Relaxed structures from a DFT study of Ge at the coincidence interface of Rh(111) with O-terminated α-quartz SiO2(0001)

They can include metastable forms and reference structures, such as a clean host or a free molecule. Learned potentials proposed many of the starting structures, and made any amorphous part.

A periodic cell (GeO48Rh91Si20), relaxed in r2SCAN with the first 25 atoms held:
160
Lattice="9.4058 2.3273 0 -6.7184 6.982 0 1.2485 0.1723 25.9086" pbc="T T T"
Si 6.759 2.801 22.11
Si -1.368 5.138 22.058
Si 3.538 5.823 22.062
Si 2.086 1.313 22.208
O 3.373 4.377 22.746
O -1.417 3.805 22.944
O 6.399 4.162 22.872
O -1.533 6.417 23.088
O -4.511 6.906 23.083
O 6.554 1.607 23.213
O 1.36 2.375 23.244
O 3.611 6.901 23.314
Rh -2.983 6.443 24.559
Rh 3.714 4.147 24.734
Rh -0.254 1.803 24.829
Rh 5.121 1.808 24.815
Rh 1.062 4.144 24.845
Rh 6.403 4.155 24.824
Rh -0.327 6.392 24.82
Rh 5.032 6.444 24.834
Rh 1.053 8.769 24.837
Rh 3.719 8.832 24.817
Rh 2.431 1.874 24.937
Rh -1.655 4.065 24.865
Rh 2.333 6.461 24.858
Rh 2.517 0.869 1.042
Rh 3.833 3.202 1.038
Rh 6.529 3.213 1.037
Rh -0.21 5.519 1.03
Rh 5.149 5.527 1.047
Rh 1.161 7.866 1.047
Rh -0.183 0.854 1.105
Rh -1.552 3.202 1.104
Rh 1.167 3.209 1.111
Rh -2.912 5.524 1.053
Rh 2.487 5.52 1.112
Rh -1.537 7.839 1.119
Rh 3.853 7.858 1.06
Rh 7.875 2.401 3.242
Rh -4.221 4.746 3.237
Rh -0.184 2.408 3.264
Rh 2.505 2.406 3.253
Rh 5.194 2.404 3.277
Rh -1.541 4.728 3.275
Rh 1.156 4.742 3.269
Rh 3.846 4.731 3.26
Rh 6.536 4.728 3.264
Rh -5.557 7.06 3.257
Rh -2.862 7.061 3.287
Rh -0.188 7.054 3.255
Rh 2.502 7.058 3.288
Rh 1.17 1.64 5.456
Rh 3.847 1.634 5.476
Rh 6.539 1.635 5.455
Rh -2.873 3.957 5.455
Rh -0.179 3.964 5.452
Rh 2.512 3.969 5.468
Rh 5.202 3.957 5.464
Rh 7.888 3.959 5.455
Rh -4.21 6.287 5.462
Rh -1.518 6.283 5.462
Rh 1.175 6.293 5.461
Rh 3.855 6.285 5.463
Rh 2.515 8.617 5.466
Rh -0.166 0.862 7.648
Rh -0.155 5.521 7.637
Rh 5.208 5.525 7.638
Rh 1.185 7.848 7.645
Rh 2.512 0.86 7.654
Rh -1.5 3.183 7.658
Rh 1.166 3.194 7.654
Rh 3.849 3.191 7.663
Rh 6.554 3.191 7.657
Rh -2.85 5.506 7.657
Rh 2.519 5.511 7.702
Rh -1.505 7.84 7.661
Rh 3.86 7.844 7.674
Rh 5.208 2.425 9.796
Rh -2.857 7.057 9.805
Rh -0.148 7.063 9.807
Rh 5.211 7.063 9.823
Rh -0.167 2.388 9.853
Rh 2.526 2.405 9.857
Rh 7.904 2.386 9.865
Rh -1.483 4.691 9.852
Rh 1.216 4.733 9.898
Rh 3.843 4.733 9.863
Rh 6.544 4.71 9.855
Rh -5.549 7.037 9.866
Rh 2.529 7.066 9.904
Rh 3.865 1.605 11.922
Rh -1.508 6.258 11.893
Rh 1.191 1.586 11.957
Rh 6.536 1.691 11.963
Rh -2.807 3.955 11.954
Rh -0.133 3.976 12.028
Rh 5.216 3.97 11.962
Rh 7.939 3.952 12.019
Rh 3.899 6.375 12.031
Rh -4.167 6.296 12.069
Rh 1.146 6.446 12.063
Rh 2.511 4.028 12.222
Ge 2.581 8.581 12.339
O 5.456 6.005 13.626
O 5.092 1.412 13.719
O 3.956 3.701 13.728
O 1.145 4.075 13.782
O 7.972 4.056 13.994
O 0.405 6.604 14.145
O 2.72 8.784 14.129
O -3.689 6.233 14.264
Rh -1.64 6.52 14.332
Si 4.441 2.552 14.753
Si -3.617 4.693 14.831
Si 1.165 5.34 14.832
Si 8.91 3.125 14.912
O -2.004 4.697 15.325
O 2.63 5.836 15.288
O 0.768 1.659 15.458
O 3.353 1.793 15.667
O 5.59 3.146 15.701
O 4.995 6.533 16.134
O 8.114 2.582 16.213
O 0.419 4.863 16.195
Si 1.983 1.521 16.496
Si 3.514 6.083 16.614
Si -1.079 4.619 16.714
Si 6.631 2.583 16.804
O -4.806 7.055 17.226
O -0.529 8.065 17.195
O -1.278 3.161 17.332
O 3.522 4.717 17.465
O 3.008 7.281 17.571
O 1.907 2.625 17.666
O -1.491 5.761 17.785
O 6.576 3.517 18.114
Si 3.748 8.52 18.313
Si 2.616 3.823 18.468
Si -0.973 7.157 18.455
Si 7.296 4.877 18.586
O 9.284 2.377 19.025
O 6.173 5.936 18.987
O 1.434 4.676 19.143
O -2.174 7.865 19.271
O 0.284 6.959 19.45
O 4.748 8.025 19.476
O 3.584 3.29 19.63
O -1.103 2.303 19.826
Si 5.676 6.909 20.166
Si 9.103 3.313 20.33
Si 1.054 5.784 20.251
Si 4.367 2.089 20.352
O 5.816 2.59 20.819
O 1.172 1.304 20.88
O -2.485 5.291 20.901
O 2.36 6.296 21.039
O 4.897 6.004 21.228
O 0.074 5.168 21.355
O 8.278 2.655 21.548
O 3.572 1.619 21.673

A periodic cell (GeO48Rh91Si20), relaxed in r2SCAN with the first 25 atoms held:
160
Lattice="9.4058 2.3273 0 -6.7184 6.982 0 1.2485 0.1723 25.9086" pbc="T T T"
Si 6.759 2.801 22.11
Si -1.368 5.138 22.058
Si 3.538 5.823 22.062
Si 2.086 1.313 22.208
O 3.373 4.377 22.746
O -1.417 3.805 22.944
O 6.399 4.162 22.872
O -1.533 6.417 23.088
O -4.511 6.906 23.083
O 6.554 1.607 23.213
O 1.36 2.375 23.244
O 3.611 6.901 23.314
Rh -2.983 6.443 24.559
Rh 3.714 4.147 24.734
Rh -0.254 1.803 24.829
Rh 5.121 1.808 24.815
Rh 1.062 4.144 24.845
Rh 6.403 4.155 24.824
Rh -0.327 6.392 24.82
Rh 5.032 6.444 24.834
Rh 1.053 8.769 24.837
Rh 3.719 8.832 24.817
Rh 2.431 1.874 24.937
Rh -1.655 4.065 24.865
Rh 2.333 6.461 24.858
Rh 2.513 0.873 1.045
Rh 3.829 3.206 1.038
Rh 6.524 3.214 1.038
Rh -0.211 5.521 1.031
Rh 5.147 5.531 1.046
Rh 1.158 7.867 1.046
Rh -0.187 0.855 1.105
Rh -1.556 3.204 1.104
Rh 1.164 3.21 1.109
Rh -2.915 5.527 1.052
Rh 2.485 5.523 1.115
Rh -1.54 7.841 1.118
Rh 3.851 7.86 1.062
Rh 7.87 2.405 3.242
Rh -4.228 4.749 3.239
Rh -0.189 2.413 3.264
Rh 2.499 2.411 3.255
Rh 5.19 2.407 3.276
Rh -1.547 4.731 3.274
Rh 1.15 4.747 3.27
Rh 3.839 4.736 3.26
Rh 6.531 4.732 3.263
Rh -5.564 7.064 3.258
Rh -2.87 7.063 3.286
Rh -0.195 7.057 3.255
Rh 2.493 7.061 3.291
Rh 1.163 1.642 5.457
Rh 3.844 1.641 5.468
Rh 6.531 1.641 5.454
Rh -2.884 3.965 5.452
Rh -0.188 3.974 5.451
Rh 2.496 3.966 5.468
Rh 5.183 3.967 5.453
Rh 7.879 3.965 5.458
Rh -4.219 6.296 5.467
Rh -1.529 6.291 5.462
Rh 1.168 6.306 5.472
Rh 3.848 6.29 5.473
Rh 2.508 8.621 5.464
Rh -0.18 0.874 7.648
Rh 6.544 3.194 7.648
Rh -0.169 5.525 7.638
Rh 5.196 5.532 7.632
Rh 2.495 0.87 7.663
Rh -1.511 3.189 7.65
Rh 1.158 3.206 7.655
Rh 3.842 3.201 7.669
Rh -2.862 5.513 7.659
Rh 2.504 5.524 7.699
Rh -1.522 7.847 7.664
Rh 1.17 7.853 7.65
Rh 3.842 7.856 7.683
Rh -0.192 2.394 9.845
Rh 5.208 2.436 9.796
Rh -1.499 4.698 9.849
Rh 6.537 4.726 9.825
Rh -2.87 7.059 9.812
Rh -0.166 7.064 9.813
Rh 5.196 7.071 9.819
Rh 2.516 2.421 9.858
Rh 7.883 2.405 9.856
Rh 1.203 4.747 9.904
Rh 3.826 4.754 9.855
Rh -5.551 7.056 9.887
Rh 2.514 7.065 9.94
Rh 3.868 1.623 11.916
Rh -1.537 6.253 11.898
Rh 1.175 1.632 11.967
Rh 6.528 1.742 11.976
Rh -2.792 3.932 11.953
Rh -0.151 3.977 12.025
Rh 5.193 3.986 11.951
Rh 3.909 6.36 12.029
Rh 2.529 8.669 12.045
Rh -4.188 6.342 12.097
Rh 1.111 6.42 12.07
Rh 2.501 4.03 12.219
Ge 7.857 4.013 12.267
O 5.445 6.035 13.626
O 5.087 1.427 13.709
O 3.95 3.721 13.754
O 1.135 4.08 13.785
O 2.737 8.797 14.005
O 7.986 4.069 14.074
O 0.395 6.609 14.132
O -3.702 6.26 14.271
Rh -1.651 6.539 14.333
Si 4.45 2.565 14.759
Si -3.631 4.718 14.833
Si 1.157 5.349 14.828
Si 8.953 3.057 14.899
O -2.017 4.718 15.326
O 2.617 5.855 15.287
O 0.794 1.607 15.459
O 3.379 1.796 15.688
O 5.63 3.13 15.688
O 4.987 6.54 16.133
O 8.148 2.487 16.185
O 0.408 4.876 16.191
Si 2.004 1.504 16.504
Si 3.508 6.083 16.613
Si -1.089 4.623 16.71
Si 6.666 2.546 16.787
O -4.778 7.042 17.242
O -0.532 8.042 17.189
O -1.281 3.158 17.314
O 3.514 4.707 17.449
O 3.012 7.273 17.582
O 1.899 2.618 17.664
O -1.499 5.749 17.799
O 6.624 3.488 18.092
Si 3.761 8.509 18.32
Si 2.614 3.817 18.461
Si -0.975 7.148 18.458
Si 7.308 4.862 18.573
O 9.297 2.37 19.026
O 6.17 5.902 18.987
O 1.436 4.671 19.144
O -2.172 7.861 19.274
O 0.285 6.954 19.449
O 4.757 8.006 19.481
O 3.589 3.286 19.619
O -1.089 2.301 19.813
Si 5.684 6.887 20.164
Si 9.108 3.31 20.327
Si 1.056 5.78 20.251
Si 4.368 2.088 20.351
O 5.817 2.592 20.818
O 1.175 1.302 20.879
O -2.477 5.275 20.892
O 2.364 6.295 21.035
O 4.901 5.993 21.233
O 0.078 5.17 21.36
O 8.277 2.658 21.544
O 3.571 1.622 21.673

A periodic cell (GeO48Rh91Si20), relaxed in r2SCAN with the first 25 atoms held:
160
Lattice="9.4058 2.3273 0 -6.7184 6.982 0 1.2485 0.1723 25.9086" pbc="T T T"
Si 6.759 2.801 22.11
Si -1.368 5.138 22.058
Si 3.538 5.823 22.062
Si 2.086 1.313 22.208
O 3.373 4.377 22.746
O -1.417 3.805 22.944
O 6.399 4.162 22.872
O -1.533 6.417 23.088
O -4.511 6.906 23.083
O 6.554 1.607 23.213
O 1.36 2.375 23.244
O 3.611 6.901 23.314
Rh -2.983 6.443 24.559
Rh 3.714 4.147 24.734
Rh -0.254 1.803 24.829
Rh 5.121 1.808 24.815
Rh 1.062 4.144 24.845
Rh 6.403 4.155 24.824
Rh -0.327 6.392 24.82
Rh 5.032 6.444 24.834
Rh 1.053 8.769 24.837
Rh 3.719 8.832 24.817
Rh 2.431 1.874 24.937
Rh -1.655 4.065 24.865
Rh 2.333 6.461 24.858
Rh 2.516 0.873 1.046
Rh 3.833 3.203 1.034
Rh 6.528 3.215 1.039
Rh -0.209 5.521 1.03
Rh 5.149 5.529 1.049
Rh 1.163 7.867 1.047
Rh -0.183 0.856 1.106
Rh -1.553 3.204 1.101
Rh 1.167 3.211 1.111
Rh -2.913 5.526 1.055
Rh 2.489 5.523 1.115
Rh -1.536 7.841 1.118
Rh 3.853 7.862 1.057
Rh 7.877 2.404 3.242
Rh -4.22 4.749 3.24
Rh -0.185 2.412 3.266
Rh 2.505 2.411 3.256
Rh 5.196 2.408 3.275
Rh -1.541 4.731 3.274
Rh 1.153 4.747 3.269
Rh 3.846 4.737 3.261
Rh 6.536 4.731 3.266
Rh -5.557 7.064 3.26
Rh -2.862 7.064 3.286
Rh -0.189 7.058 3.256
Rh 2.501 7.061 3.289
Rh 1.169 1.643 5.467
Rh 3.854 1.639 5.465
Rh 6.541 1.641 5.461
Rh -2.87 3.961 5.46
Rh -0.177 3.971 5.452
Rh 2.509 3.969 5.459
Rh 5.194 3.965 5.457
Rh 7.888 3.962 5.457
Rh -4.21 6.296 5.464
Rh -1.518 6.291 5.465
Rh 1.175 6.3 5.467
Rh 3.851 6.296 5.47
Rh 2.511 8.624 5.465
Rh -1.514 3.2 7.639
Rh 3.87 3.21 7.641
Rh -0.157 5.528 7.641
Rh 5.209 5.527 7.644
Rh -0.166 0.871 7.66
Rh 2.508 0.868 7.659
Rh 1.168 3.205 7.662
Rh 6.562 3.197 7.663
Rh -2.857 5.515 7.658
Rh 2.514 5.516 7.708
Rh -1.512 7.849 7.668
Rh 3.857 7.83 7.657
Rh 1.186 7.857 7.659
Rh -0.169 2.409 9.846
Rh 2.538 2.415 9.836
Rh 5.209 2.43 9.8
Rh -2.867 7.06 9.81
Rh -0.154 7.066 9.814
Rh 5.211 7.071 9.827
Rh 7.901 2.402 9.902
Rh -1.487 4.697 9.852
Rh 1.212 4.742 9.903
Rh 3.849 4.749 9.867
Rh 6.552 4.72 9.858
Rh -5.54 7.039 9.86
Rh 2.531 7.063 9.942
Ge 1.246 1.625 11.869
Rh 3.868 1.606 11.926
Rh -1.527 6.258 11.896
Rh 6.525 1.686 11.991
Rh -2.805 3.975 11.956
Rh -0.123 4.006 12.042
Rh 5.211 3.976 11.963
Rh 3.909 6.357 12.04
Rh 7.92 3.993 12.051
Rh -4.192 6.337 12.107
Rh 1.129 6.405 12.075
Rh 2.533 8.661 12.068
Rh 2.516 3.988 12.26
O 5.456 6.012 13.627
O 5.09 1.425 13.724
O 3.968 3.729 13.751
O 1.137 4.091 13.819
O 7.912 4.015 14.015
O 2.659 8.721 14.027
O 0.391 6.615 14.136
O -3.704 6.235 14.277
Rh -1.653 6.531 14.338
Si 4.438 2.562 14.764
Si -3.623 4.694 14.839
Si 1.156 5.366 14.847
Si 8.889 3.04 14.855
O -2.009 4.705 15.327
O 2.621 5.862 15.293
O 0.753 1.579 15.406
O 3.334 1.796 15.65
O 5.587 3.137 15.721
O 4.996 6.521 16.141
O 8.115 2.504 16.18
O 0.408 4.899 16.213
Si 1.957 1.503 16.463
Si 3.511 6.079 16.62
Si -1.088 4.62 16.719
Si 6.643 2.551 16.798
O -4.801 7.051 17.226
O -0.551 8.044 17.196
O -1.278 3.154 17.321
O 3.504 4.702 17.453
O 1.863 2.627 17.619
O 3.015 7.27 17.586
O -1.512 5.743 17.803
O 6.615 3.488 18.108
Si 3.758 8.515 18.315
Si 2.595 3.798 18.445
Si -0.978 7.139 18.462
Si 7.306 4.862 18.579
O 9.293 2.369 19.027
O 6.17 5.906 18.988
O 1.427 4.649 19.151
O -2.168 7.838 19.296
O 0.294 6.943 19.438
O 4.763 8.017 19.472
O 3.572 3.25 19.593
O -1.091 2.302 19.82
Si 1.057 5.77 20.248
Si 5.683 6.894 20.161
Si 9.106 3.309 20.327
Si 4.366 2.08 20.351
O 5.81 2.599 20.82
O 1.175 1.301 20.88
O -2.479 5.277 20.895
O 2.365 6.288 21.032
O 4.899 6 21.23
O 0.078 5.171 21.362
O 8.276 2.654 21.545
O 3.571 1.626 21.679

A periodic cell (GeO48Rh91Si20), relaxed in r2SCAN with the first 25 atoms held:
160
Lattice="9.4058 2.3273 0 -6.7184 6.982 0 1.2485 0.1723 25.9086" pbc="T T T"
Si 6.759 2.801 22.11
Si -1.368 5.138 22.058
Si 3.538 5.823 22.062
Si 2.086 1.313 22.208
O 3.373 4.377 22.746
O -1.417 3.805 22.944
O 6.399 4.162 22.872
O -1.533 6.417 23.088
O -4.511 6.906 23.083
O 6.554 1.607 23.213
O 1.36 2.375 23.244
O 3.611 6.901 23.314
Rh -2.983 6.443 24.559
Rh 3.714 4.147 24.734
Rh -0.254 1.803 24.829
Rh 5.121 1.808 24.815
Rh 1.062 4.144 24.845
Rh 6.403 4.155 24.824
Rh -0.327 6.392 24.82
Rh 5.032 6.444 24.834
Rh 1.053 8.769 24.837
Rh 3.719 8.832 24.817
Rh 2.431 1.874 24.937
Rh -1.655 4.065 24.865
Rh 2.333 6.461 24.858
Rh 2.509 0.87 1.046
Rh 3.825 3.201 1.037
Rh 6.521 3.21 1.04
Rh -0.218 5.517 1.031
Rh 5.142 5.527 1.048
Rh 1.154 7.864 1.046
Rh -0.191 0.853 1.108
Rh -1.562 3.2 1.105
Rh 1.156 3.205 1.114
Rh -2.921 5.523 1.055
Rh 2.478 5.518 1.113
Rh -1.546 7.835 1.119
Rh 3.844 7.857 1.063
Rh 7.858 2.398 3.246
Rh -4.238 4.743 3.242
Rh -0.199 2.403 3.272
Rh 2.488 2.403 3.26
Rh 5.178 2.4 3.273
Rh -1.557 4.723 3.28
Rh 1.136 4.74 3.272
Rh 3.829 4.728 3.255
Rh 6.517 4.723 3.268
Rh -5.577 7.056 3.263
Rh -2.881 7.056 3.29
Rh -0.207 7.052 3.256
Rh 2.483 7.055 3.29
Rh 1.15 1.629 5.471
Rh 3.827 1.629 5.472
Rh 6.513 1.633 5.458
Rh -2.899 3.951 5.46
Rh -0.202 3.959 5.458
Rh 2.484 3.955 5.463
Rh 5.166 3.955 5.456
Rh 7.863 3.955 5.462
Rh -4.238 6.281 5.471
Rh -1.545 6.28 5.47
Rh 1.149 6.286 5.465
Rh 3.826 6.281 5.468
Rh 2.483 8.609 5.47
Rh -1.534 3.16 7.647
Rh -0.192 5.517 7.644
Rh 5.171 5.513 7.641
Rh -0.202 0.854 7.658
Rh 2.465 0.859 7.666
Rh 1.132 3.191 7.676
Rh 3.818 3.183 7.662
Rh 6.521 3.173 7.664
Rh -2.885 5.499 7.66
Rh 2.476 5.499 7.699
Rh -1.546 7.832 7.664
Rh 1.154 7.84 7.653
Rh 3.821 7.832 7.686
Rh 5.163 2.414 9.797
Rh -1.53 4.684 9.824
Rh 6.497 4.706 9.843
Rh -2.884 7.045 9.819
Rh -0.208 7.056 9.825
Rh 5.17 7.058 9.821
Rh -0.2 2.389 9.873
Rh 2.463 2.385 9.914
Rh 7.851 2.393 9.89
Rh 1.166 4.729 9.913
Rh 3.79 4.73 9.859
Rh -5.571 7.041 9.859
Rh 2.487 7.056 9.944
Rh 3.856 1.619 11.916
Rh -2.897 3.952 11.942
Ge -1.557 6.127 11.883
Rh 6.496 1.711 11.996
Rh -0.167 3.976 12.048
Rh 5.145 3.961 11.953
Rh 7.827 4.015 12.022
Rh 3.864 6.346 12.042
Rh 2.468 8.614 12.04
Rh 1.16 1.534 12.054
Rh -4.156 6.288 12.069
Rh 1.071 6.388 12.061
Rh 2.462 4.012 12.23
O 5.057 1.426 13.716
O 9.819 2.537 13.724
O 3.931 3.72 13.724
O 5.42 6.012 13.651
O 1.136 4.086 13.825
O 7.9 4.335 13.991
O 0.414 6.627 14.125
O -3.695 6.23 14.282
Rh -1.646 6.497 14.254
Si 4.392 2.555 14.747
Si 8.924 3.397 14.799
Si -3.606 4.693 14.85
Si 1.175 5.377 14.838
O -1.992 4.701 15.332
O 2.647 5.889 15.267
O 3.249 1.837 15.625
O 0.625 1.875 15.662
O 5.549 3.116 15.704
O 8.105 2.463 15.858
O 0.433 4.957 16.219
O 5.01 6.541 16.162
Si 1.934 1.581 16.543
Si 3.52 6.091 16.612
Si 6.714 2.542 16.67
Si -1.068 4.687 16.721
O -4.855 7.073 17.18
O -0.417 8.047 17.163
O -1.219 3.241 17.366
O 3.512 4.717 17.446
O 2.998 7.281 17.566
O 1.967 2.604 17.78
O -1.516 5.823 17.784
O 6.769 3.491 17.971
Si 3.761 8.514 18.294
Si -0.957 7.212 18.437
Si 2.633 3.865 18.507
Si 7.351 4.867 18.558
O 9.302 2.349 19.035
O 6.167 5.845 18.995
O 1.435 4.729 19.137
O -2.167 7.971 19.2
O 4.803 8.002 19.411
O 0.251 6.989 19.487
O 3.607 3.392 19.692
O -1.081 2.285 19.82
Si 5.695 6.877 20.14
Si 4.367 2.135 20.346
Si 9.11 3.293 20.332
Si 1.044 5.814 20.265
O 5.828 2.603 20.812
O 1.177 1.288 20.881
O -2.466 5.266 20.875
O 2.357 6.315 21.05
O 4.892 6.02 21.224
O 0.083 5.172 21.37
O 8.28 2.647 21.554
O 3.57 1.617 21.65

A periodic cell (GeO48Rh91Si20), relaxed in r2SCAN with the first 25 atoms held:
160
Lattice="9.4058 2.3273 0 -6.7184 6.982 0 1.2485 0.1723 25.9086" pbc="T T T"
Si 6.759 2.801 22.11
Si -1.368 5.138 22.058
Si 3.538 5.823 22.062
Si 2.086 1.313 22.208
O 3.373 4.377 22.746
O -1.417 3.805 22.944
O 6.399 4.162 22.872
O -1.533 6.417 23.088
O -4.511 6.906 23.083
O 6.554 1.607 23.213
O 1.36 2.375 23.244
O 3.611 6.901 23.314
Rh -2.983 6.443 24.559
Rh 3.714 4.147 24.734
Rh -0.254 1.803 24.829
Rh 5.121 1.808 24.815
Rh 1.062 4.144 24.845
Rh 6.403 4.155 24.824
Rh -0.327 6.392 24.82
Rh 5.032 6.444 24.834
Rh 1.053 8.769 24.837
Rh 3.719 8.832 24.817
Rh 2.431 1.874 24.937
Rh -1.655 4.065 24.865
Rh 2.333 6.461 24.858
Rh 2.508 0.871 1.047
Rh 3.824 3.201 1.036
Rh 6.52 3.211 1.041
Rh -0.219 5.518 1.029
Rh 5.139 5.528 1.046
Rh 1.152 7.866 1.048
Rh -0.191 0.854 1.104
Rh -1.563 3.2 1.106
Rh 1.156 3.207 1.112
Rh -2.923 5.522 1.054
Rh 2.477 5.52 1.113
Rh -1.547 7.836 1.117
Rh 3.842 7.858 1.062
Rh 7.856 2.4 3.245
Rh -4.24 4.746 3.243
Rh -0.205 2.405 3.268
Rh 2.485 2.405 3.26
Rh 5.176 2.402 3.274
Rh -1.56 4.725 3.277
Rh 1.134 4.741 3.269
Rh 3.827 4.729 3.253
Rh 6.514 4.725 3.267
Rh -5.577 7.058 3.26
Rh -2.882 7.059 3.291
Rh -0.209 7.054 3.254
Rh 2.48 7.055 3.289
Rh 1.142 1.636 5.462
Rh 3.821 1.635 5.475
Rh 6.506 1.632 5.465
Rh -2.897 3.953 5.458
Rh -0.203 3.963 5.457
Rh 2.478 3.96 5.463
Rh 5.164 3.964 5.456
Rh 7.864 3.952 5.463
Rh -4.24 6.286 5.47
Rh -1.545 6.281 5.463
Rh 1.147 6.29 5.464
Rh 3.822 6.285 5.462
Rh 2.483 8.613 5.463
Rh -0.214 0.864 7.647
Rh -0.194 5.519 7.642
Rh 5.167 5.511 7.629
Rh 2.466 0.86 7.669
Rh -1.54 3.181 7.654
Rh 1.132 3.192 7.681
Rh 3.811 3.186 7.66
Rh 6.515 3.184 7.656
Rh -2.886 5.502 7.656
Rh 2.474 5.506 7.702
Rh -1.541 7.841 7.651
Rh 1.149 7.842 7.657
Rh 3.816 7.832 7.676
Rh 5.15 2.419 9.798
Rh 3.792 4.738 9.848
Rh 6.488 4.707 9.834
Rh -5.587 7.046 9.823
Rh -2.907 7.041 9.795
Rh -0.209 7.059 9.81
Rh 5.167 7.07 9.807
Rh -0.21 2.388 9.867
Rh 2.455 2.384 9.926
Rh 7.828 2.398 9.878
Rh -1.526 4.686 9.852
Rh 1.165 4.734 9.923
Rh 2.492 7.058 9.956
Rh 3.829 1.571 11.936
Rh -2.855 3.947 11.935
Rh 5.149 3.995 11.941
Rh -1.581 6.22 11.913
Rh 6.466 1.684 11.986
Rh -0.174 3.98 12.045
Rh 7.821 4.003 12.02
Rh 2.408 8.643 12.027
Rh 1.197 1.467 12.062
Rh 1.089 6.4 12.075
Rh 3.921 6.506 12.081
Rh 2.485 4.015 12.218
Ge -4.12 6.334 12.323
O 5.066 1.419 13.735
O 3.929 3.721 13.722
O 5.469 6.008 13.668
O 9.787 2.484 13.756
O 1.135 4.097 13.807
O 7.903 4.327 13.99
O 0.41 6.63 14.148
O -3.69 6.209 14.346
Rh -1.628 6.532 14.368
Si 4.39 2.565 14.749
Si 8.914 3.386 14.808
Si 1.187 5.372 14.835
Si -3.568 4.65 14.89
O 2.662 5.886 15.262
O -1.959 4.701 15.362
O 3.249 1.837 15.626
O 0.628 1.869 15.653
O 5.539 3.132 15.713
O 8.094 2.474 15.883
O 0.466 4.938 16.228
O 5.034 6.502 16.188
Si 1.931 1.579 16.542
Si 3.526 6.078 16.615
Si 6.698 2.55 16.681
Si -1.027 4.669 16.749
O -4.854 7.067 17.175
O -0.441 8.049 17.158
O -1.201 3.222 17.381
O 3.503 4.705 17.448
O 3.006 7.276 17.56
O 1.957 2.596 17.784
O -1.485 5.808 17.802
O 6.752 3.49 17.988
Si 3.762 8.512 18.292
Si -0.95 7.212 18.446
Si 2.625 3.856 18.511
Si 7.351 4.862 18.571
O 9.302 2.347 19.032
O 6.174 5.853 18.994
O 1.429 4.725 19.139
O -2.164 7.96 19.209
O 4.804 8.002 19.409
O 0.27 7.002 19.483
O 3.602 3.382 19.691
O -1.085 2.277 19.834
Si 5.695 6.879 20.142
Si 9.111 3.284 20.336
Si 1.047 5.817 20.264
Si 4.368 2.131 20.35
O 5.828 2.605 20.811
O 1.179 1.282 20.88
O -2.468 5.269 20.877
O 2.361 6.314 21.046
O 4.891 6.018 21.221
O 0.08 5.179 21.364
O 8.281 2.636 21.554
O 3.571 1.616 21.654
